Simulation summary

Formula; Space group; Case; Theory; Result
Ti2Co2Cu2GaIn; P-4m2; -; GGA-PBEsol; density of states within about 0.4 eV of the Fermi level 0.796 states/eV per atom
orthorhombic Hf4Nb2TiC7; Imm2; -; SG4; density of states within about 0.4 eV of the Fermi level 0.253 states/eV per atom
cubic HfPtNiZn; F-43m; -; BEEF-vdW; density of states within about 0.4 eV of the Fermi level 0.604 states/eV per atom
hexagonal Fe6Al2B; P-62m; -; HSE06; "density of states within about 0.4 eV of the Fermi level 0.293 states/eV per atom; spin polarisation near the Fermi level -54.20 %; largest spin moment on one atom 2.816 μB"
tetragonal Fe9PtNi2; P4/mmm; -; optB88-vdW; "density of states within about 0.4 eV of the Fermi level 1.107 states/eV per atom; spin polarisation near the Fermi level -42.44 %; largest spin moment on one atom 2.630 μB"
monoclinic Ta2Nb4As3P3; Cm; germanium substituting for phosphorus (GeP) (next to 5 Nb and 1 Ta), 1 out of 9; r²SCAN; density of states within about 0.4 eV of the Fermi level 0.269 states/eV per atom
orthorhombic Nb5B2As; Fmmm; neutral boron antisite on the arsenic site (BAs), periodic cell with 32 atoms; r²SCAN; density of states within about 0.4 eV of the Fermi level 0.308 states/eV per atom
trigonal WVS3Te; P3m1; phosphorus substituting for sulfur (P_S) (site 5 of 6), 1 out of 18; r2SCAN+D3(BJ); "density of states within about 0.4 eV of the Fermi level 0.253 states/eV per atom; spin polarisation near the Fermi level -14.67 %; net spin moment of the cell 2.862 μB; largest spin moment on one atom 0.919 μB"